Simulation summary

| crystal | space group | theory | theoretical smallest direct band-gap energy Eg,dir [eV] |
|---|---|---|---|
| Y₃RuO₇ | C222₁ | HSE06 hybrid DFT | 2.45 |